With r2SCAN, we obtain for Ag1 Sn1 Sr1 (Pnma) a theoretical band gap of 0.00 eV.
Calculations on Ag1 Cu1 Si1 Te4 Zn1 (I-4) with r2SCAN yield a volumetric mass density of 5.71 g/cm³, an energy above the lowest-energy combination of other phases of 25 meV atom⁻¹ and a cohesive energy per atom of 2.96 eV atom⁻¹.
Calculations on Cs7 I24 Mn1 Pd4 (Cm) with HSEsol yield a heat of formation of -0.85 eV atom⁻¹.
Calculations on La2Pt2Bi (P4/mbm) with r2SCAN yield a volumetric mass density of 11.41 g/cm³, a cohesive energy per atom of 5.49 eV atom⁻¹ and a DOS at the Fermi level of 0.51 per eV per atom.
With the study of a defect in HSE06 (with r²SCAN+rVV10's lattice and size correction), we obtain for a substitutional F impurity at the O site in O3 Sn2 Sr1 (Pcca) an acceptor transition level of the defect above the valence band maximum (HSE06) of 2.37 eV, a HSE06 trap depth of the deepest defect level, relative to the nearest band edge of 1.14 eV and a F donor level below the conduction band minimum (HSE06) of 1.14 eV.
Calculations on Ge3 In2 Mg1 Te2 (C2) with HSE06 yield a theoretical band gap of 0.83 eV.
With r2SCAN, we obtain for the Al1 Ca1 Mg1 (001) surface (Imma) a surface energy σ of 0.85 J/m2.
Calculations on wolframite InTaO4 (P2/c) with G0W0@r²SCAN (with r²SCAN's spin-orbit coupling added) yield a theoretical Eg^dir (G0W0+SOC) of 5.89 eV and a theoretical energy of the minimum direct gap above Eg in G₀W₀ with SO coupling of 0.20 eV.
Calculations on interstitial Ag in Ag2MgGeO4 (I-4) with the study of a defect (r²SCAN, against HSE06's band edges) yield an energy of formation of the defect with the Fermi energy at the gap centre, in the growth limit that favours it of 1.25 eV and a ΔEf of the interstitial (EF at mid-gap, μ of the pure element) of 1.19 eV.
With r2SCAN, we obtain for tetragonal Mg2TiO4 a theoretical band gap of 3.97 eV.
Calculations on As3 P1 Si2 Zn2 (C2) with derived from HSE06, and from the study of doping limits (r²SCAN, against HSE06's band edges) yield a width of the Fermi-level window between the doping limits of 1.75 eV.
Calculations on As1 Co1 Ni1 (Amm2) with r2SCAN yield a theoretical band gap of 0.00 eV.
Calculations on the (031) surface of Y2InGaGe (Pmc21) with r2SCAN yield a surface energy σ of 1.13 J/m2.
With r²SCAN+rVV10, we obtain for Zn2P2S6 (R-3) a volumetric mass density of 3.25 g/cm³, an energy above the lowest-energy combination of other phases of -3 meV atom⁻¹ and a cohesive energy per atom of 3.42 eV atom⁻¹. Measurements on Zn2P2S6 (monoclinic, C2/m) find a density of 3.24 g/cm³ (calculated from lattice parameters, X-ray).
Calculations on Cd1 Mg1 P4 Sn2 (I-4) with r²SCAN+rVV10 yield a modulus of rigidity of 30 GPa and a modulus of elasticity of 78 GPa.
With r²SCAN+rVV10, we obtain for AgZnGaS3 (Cm) a volumetric mass density of 4.56 g/cm³, an energy above the lowest-energy combination of other phases of 22 meV atom⁻¹ and a cohesive energy per atom of 3.57 eV atom⁻¹.
Calculations on Ni1 Si2 Ti2 (C2/m) with r2SCAN yield a heat of formation of -0.81 eV atom⁻¹.
Calculations on Pd7Ag (Fm-3m) with r2SCAN yield a volumetric mass density of 11.63 g/cm³, an energy above the lowest-energy combination of other phases of 3 meV atom⁻¹, a cohesive energy per atom of 3.96 eV atom⁻¹ and a DOS at the Fermi level of 1.14 per eV per atom.
With r2SCAN, we obtain for a neutral O vacancy in Ti2Si2O7 (C2/m) (O-rich) a formation enthalpy of 5.30 eV.
With PBEsol, we obtain for Cd1 Ga16 Pb7 Se16 Te16 (C2) a heat of formation of -0.41 eV atom⁻¹.
Calculations on the Ag8 Al1 Bi7 Cl40 K8 (112) surface (P-1) with r2SCAN yield a VBM depth below vacuum of 6.26 eV.
With r2SCAN, we obtain for LiGaCl4 (P21/c) an atomic volume of 24.7 Å³/atom.
Calculations on Gd3 O6 Y1 (Ia-3) with HSE06 yield a theoretical Eg^dir of 5.32 eV and a theoretical SOC-corrected band gap of 5.25 eV.
Calculations on Au1 La1 O2 (R-3m) with r2SCAN yield a bulk modulus of 106 GPa.
Calculations on a neutral missing Al atom in Al1 Li1 Se2 (I-42d) (under aluminum-rich conditions) with r2SCAN yield a formation enthalpy of 5.58 eV.
Calculations on the Rb1 Sb2 Se4 (10-1) surface (P-1) with the study of adsorption in HSE06 (starting from r²SCAN+rVV10's structures) yield an E_ads of CO (HSE06) of -0.11 eV.
With r²SCANh, we obtain for Cu1 Ni36 O40 Zn3 (P-1) (remark: the magnetic order is undecided) a magnetic moment of 0.09 Bohr magnetons per atom.
With r2SCAN, we obtain for Ag8 Al8 Cd15 O32 W1 (I-4) a volumetric mass density of 6.28 g/cm³, an energy above the lowest-energy combination of other phases of 191 meV atom⁻¹, a cohesive energy per atom of 4.22 eV atom⁻¹ and a DOS at the Fermi level of 0.04 per eV per atom.
Calculations on Fe2 Si3 Zr3 (Cmcm) with r2SCAN yield a surface energy of the most stable facet and termination of 1.73 J/m2.
With r²SCAN+rVV10, we obtain for BaSi (Cmcm) a bulk modulus of 37 GPa.
Calculations on In1 La5 Te4 (I4/m) with r²SCAN+rVV10 yield an equilibrium crystal shape (ECS) elongation of 1.02, a flatness of the equilibrium crystal shape of 1, an area-weighted mean surface energy from the Wulff construction of 0.66 J/m2, an E_form (5 nm NP) of -1.410 eV atom⁻¹ and a sphericity Ψ of the equilibrium particle shape of 0.83.
Calculations on In1 K2 Pt1 (R3m) with r2SCAN yield a heat of formation of -0.29 eV atom⁻¹.